TiCp(NMe2)3 adsorbed on α-cristobalite SiO2(101) with 4.9 single silanols per nm², coverage 0.61 per nm², intact by rev-vdW-DF2//r2SCAN+rVV10 (remark: the same calculation in r2SCAN+rVV10 missed its lab check) → adsorption energy E_ads (negative = exothermic) -0.91 eV
aniline adsorbed on Si(100)-(2×1), with one Cl on each dimer atom, non-dissociative adsorption, θ = 0.85 nm⁻² by r2SCAN+rVV10 (remark: not checked against measurements) → adsorption energy E_ads (negative = exothermic) -0.39 eV